First-principles data

crystal	case	method	remark	result
dissociation of adsorbed CH$_{3}$CHCCCH$_{2}$ into adsorbed CH$_{3}$CCCCH$_{2}$ and adsorbed H on the Ru/Si-terminated (110) surface of CsCl-type RuSi	-	RPBE//rev-vdW-DF2	not checked against measurements	ΔE$_{r}$ (each adsorbed species calculated separately) 1.03 eV
reaction Ru(cod)* + O* → Ru(cyclo[CCH2CH2CHCHCH2CH2CH])* + OH* on Ru(0001)	cod: 1,5-cyclooctadiene	rev-vdW-DF2	this method puts whole depositions too far uphill	ΔE$_{r}$ (each adsorbed species calculated separately) 0.25 eV
a-SiO$_{2}$ slab with 4.1 surface OH per nm²	reaction [C6H4N3]* + MoCl5 → Cl* + [C6H4N3]MoCl4 at a full inhibitor layer of benzotriazole (bound by benzotriazole + OH* → C6H4N3* + H2O; 2.1 per nm²), less one molecule per cell,, supercell area of 1.45 nm²	r2SCAN+rVV10	not checked against measurements; one patch of a glass that a learned potential made; the reference layer relaxed to a lower form; the slab has a lower form	reaction energy from the separated reactants to the adsorbed products -0.48 eV; ΔE$_{rxn}$ (separated reactants → separated products) 0.59 eV
reaction MoCp(CO)2(NO)* + O* → Mo(cyclo[CCHCHCHCH])(CO)2(NO)* + OH* on Mo(321)	-	r2SCAN+rVV10//rev-vdW-DF2	this method puts whole depositions too far uphill	ΔE$_{r}$ (each adsorbed species calculated separately) 0.16 eV
dissociation of adsorbed BHBr into adsorbed BBr and H on W(110)	-	optB88-vdW//rev-vdW-DF2	not checked against measurements	ΔE$_{r}$ (each adsorbed species calculated separately) -0.15 eV
dissociation of adsorbed CH$_{2}$CHCHC into adsorbed CHCHCHC and H on Ir(211)	-	optB88-vdW//rev-vdW-DF2	not checked against measurements	ΔE$_{r}$ (each adsorbed species calculated separately) -0.27 eV
the reaction Ni(tmeda)Cl2* → Ni(CH3N(CH2)CH2CH2N(CH3)CH3)Cl2* + H* on Al/Ni-terminated NiAl(110)	tmeda: tetramethylethylenediamine	rev-vdW-DF2	this method puts whole depositions too far uphill	ΔE$_{r}$ (each adsorbed species calculated separately) -0.27 eV
CCHCHCC* dissociation into CCHCHC* and C* on Rh(211)	-	r2SCAN+rVV10//rev-vdW-DF2	not checked against measurements; the slab's lower magnetic state isn't used	ΔE$_{r}$ (each adsorbed species calculated separately) -0.46 eV
Si(111), with one H on each top Si atom	etch step (*Si)3Si• + ClF3(g) → (*Si)3SiF + ClF2(g) (the dangling bond taking F from ClF3), 1.15 nm² cell	rev-vdW-DF2//r2SCAN+rVV10	not checked against measurements; other bonds change too	ΔE (separated reactants → separated products) -3.61 eV; relative energy of the adsorbed product state (separated reactants = 0) -3.06 eV
dissociation of adsorbed CHCHCHCHCHCH into adsorbed CHCHCHCHCHC and H on Ni(111)	-	r2SCAN+rVV10//rev-vdW-DF2	not checked against measurements	ΔE$_{r}$ (each adsorbed species calculated separately) 0.02 eV
mono-Cl-terminated Ge(100)-(2×1) (one Cl bonded to each dimer atom)	etch step (*Ge)GeCl3 + *Ge-Cl → *Ge-*Ge + GeCl4(g), where the two that stay were already bonded before the step (GeCl4 leaving, with a neighbour's Cl; once the site has reacted with 2 Cl2), cell area 1.28 nm²	r2SCAN+rVV10	not checked against measurements; includes the strain of a crowded layer	ΔE$_{r}$ for forming the adsorbed products, before they desorb -0.20 eV
amorphous Si$_{3}$N$_{4}$, surface groups: 4.3 NH$_{2}$/nm² + 4.3 NH/nm²	reaction PhSH → SPh* + H* (by S-H scission, opening one of the surface's Si-N bonds; PhSH = benzenethiol), supercell area of 1.16 nm²	rev-vdW-DF2//r2SCAN+rVV10	not checked against measurements; its edge-sharing tetrahedra may be unusually reactive; one patch of a glass that a learned potential made; the slab has a lower form	reaction energy from the separated reactants to the adsorbed products, with the surface annealed -0.66 eV
a-TiO$_{2}$ slab with 4.1 surface OH per nm²	reaction O-H* + HfCp2Me2 → O-Hf(C5H5)2Me* + CH4 (HfCp2Me2 = bis(cyclopentadienyl)dimethylhafnium), supercell area of 1.46 nm²	HSE06-D3(BJ)//r2SCAN+rVV10	not checked against measurements; one patch of a glass that a learned potential made	reaction energy from the separated reactants to the adsorbed products -3.35 eV; ΔE$_{rxn}$ (separated reactants → separated products) -3.04 eV; byproduct desorption energy, E$_{des}$ 0.31 eV
a-HfO$_{2}$ slab with 6.7 surface OH per nm²	reaction O-H* + Hf(NEtMe)4 → O-Hf(NEtMe)3* + HNEtMe (Hf(NEtMe)4 = tetrakis(ethylmethylamido)hafnium) at a full inhibitor layer of butanethiol (bound by BuSH + OH* → C4H9S* + H2O; 3.3 per nm²), supercell area of 1.19 nm²	optB88-vdW//r2SCAN+rVV10	not checked against measurements; a surface atom is drawn up, over an unknown barrier; one patch of a glass that a learned potential made	reaction energy from the separated reactants to the adsorbed products -0.87 eV
surface reaction CH$_{2}$CH_ads → CH$_{2}$_ads + CH_ads at the Al/Rh-terminated (110) surface of RhAl	-	r2SCAN+rVV10//rev-vdW-DF2	not checked against measurements	ΔE$_{r}$ (each adsorbed species calculated separately) 1.01 eV
dissociation of adsorbed AlHF$_{2}$ into AlF$_{2}$* and H* on Al-terminated RuAl(100)	-	r2SCAN+rVV10//rev-vdW-DF2	this method puts whole depositions too far uphill	ΔE$_{r}$ (each adsorbed species calculated separately) 1.09 eV